Computed values

Task: estimate the DFT-r2SCAN result for AuInGeSe2S2 (space group C2) (+0.8% strain applied along the [100] axis) (remark: doubtful).
Answer: harmonic average of the effective mass of holes over crystal directions 1.248 m0

Task: estimate the r2SCAN+D3(BJ)-ATM result for C17H22B10 (space group P-1) (pressurized to 2 GPa).
Answer: harmonic average of the effective mass of holes over crystal directions 3.240 m0

Q: What does DFT-PBEsol give for ScAgS2O8 (space group C2/m) (remark: doubtful)?
A: The harmonic average of the effective mass of holes over crystal directions is 2.654 m0.

Q: What does rev-vdW-DF2 give for In7GaSe4S4 (space group P3m1)?
A: The harmonic average of the effective mass of holes over crystal directions is 0.189 m0.

Task: estimate the DFT-PBEsol result for TiWO5 (space group Pmc21) (+0.75% strain applied along the [100] axis) (remark: doubtful).
Answer: harmonic average of the effective mass of holes over crystal directions 4.350 m0

Q: What does MS1 give for C30H18 (space group P21/c) (pressurized to 2 GPa)?
A: The harmonic average of the effective mass of holes over crystal directions is 1.071 m0.

Q: What does r2SCAN+D3(BJ) give for CO2 (space group R-3m)?
A: The harmonic average of the effective mass of holes over crystal directions is 2.941 m0, the polycrystalline shear modulus in the Voigt-Reuss-Hill approximation is 5.26 GPa, the polycrystalline Young's modulus (Hill) is 13.18 GPa, the elastic modulus C11 is 17.77 GPa and the elastic modulus C12 is 7.87 GPa.
In the lab, CO2 (solid, Pa-3) shows a Young's modulus of 13.12 GPa (80 K).

Q: What does DFT-PBEsol give for CuZnScSe3 (space group Cm) (remark: doubtful)?
A: The harmonic average of the effective mass of holes over crystal directions is 0.547 m0.

Q: What does DFT-PBEsol give for SrLu2HfO6 (space group R-3) ((0001)-plane biaxial strain: +1%) (remark: doubtful)?
A: The harmonic average of the effective mass of holes over crystal directions is 3.227 m0.

Q: What does DFT-r2SCAN give for KRb5Ag2Br4 (space group C2/m) (-0.75% uniaxial strain along [100]) (remark: doubtful)?
A: The harmonic average of the effective mass of holes over crystal directions is 1.569 m0.

Task: estimate the DFT-r2SCAN result for SrO (space group Pm-3m) (at 5 GPa) (remark: doubtful: two programs disagree under PBEsol).
Answer: harmonic average of the effective mass of holes over crystal directions 0.736 m0

Q: What does DFT-r2SCAN give for Ag4Zn2TiGeTe8 (space group C2) (remark: doubtful)?
A: The harmonic average of the effective mass of holes over crystal directions is 0.557 m0.

Task: estimate the rVV10 result for C18H15IF3NO (space group P1) (remark: doubtful: the cell isn't fully relaxed).
Answer: harmonic average of the effective mass of holes over crystal directions 2.873 m0, polycrystalline shear modulus in the Voigt-Reuss-Hill approximation 4.60 GPa, polycrystalline Young's modulus (Hill) 12.42 GPa and Poisson's ratio (Voigt–Reuss–Hill average) 0.351

Q: What does DFT-r2SCAN give for Mg3SnSe2Te2 (space group R3m)?
A: The harmonic average of the effective mass of holes over crystal directions is 0.499 m0.

Q: What does DFT-r2SCAN give for Cd2Zn3Te2O3 (space group P1)?
A: The harmonic average of the effective mass of holes over crystal directions is 0.889 m0.

Task: estimate the BEEF-vdW result for SrB2S4 (space group Cccm) (remark: doubtful).
Answer: harmonic average of the effective mass of holes over crystal directions 0.742 m0

Q: What does GLLB-SC give for C6H16Al2Cl4N2 (space group P-1) (at 0.5 GPa)?
A: The harmonic average of the effective mass of holes over crystal directions is 3.128 m0.

Task: estimate the rMS-RPBEl result for RhTeBr (space group C2/m).
Answer: harmonic average of the effective mass of holes over crystal directions 0.991 m0

Q: What does DFT-PBEsol give for Ga2S3 (space group Cm) (remark: doubtful)?
A: The harmonic average of the effective mass of holes over crystal directions is 1.041 m0.

Q: What does rev-vdW-DF2 give for TiPtO4 (space group C2/m)?
A: The harmonic average of the effective mass of holes over crystal directions is 1.832 m0, the median energy of optical excitations is 5.108 eV and the energy relative to the Imm2 phase is 160.8 meV/atom.

Q: What does MS2 give for GaAl5P5As (space group P3m1) ((0001)-plane biaxial strain: -2.4%)?
A: The harmonic average of the effective mass of holes over crystal directions is 0.408 m0.

Q: What does r2SCAN+D3(BJ) give for C14H18Ag2Cl4N2 (space group C2/m) ((001)-plane biaxial strain: +1.5%) (remark: doubtful)?
A: The harmonic average of the effective mass of holes over crystal directions is 3.128 m0.

Q: What does r2SCAN+rVV10 give for CBr2Se4 (space group Pna21)?
A: The harmonic average of the effective mass of holes over crystal directions is 3.014 m0.

Task: estimate the DFT-PBEsol result for Ga2AlP3 (space group Cm) (-1% biaxial strain in the (010) plane).
Answer: harmonic average of the effective mass of holes over crystal directions 0.321 m0, E_strained − E_unstrained 2.423 meV/atom and mean in-plane normal stress in the tension-positive convention -1.829 GPa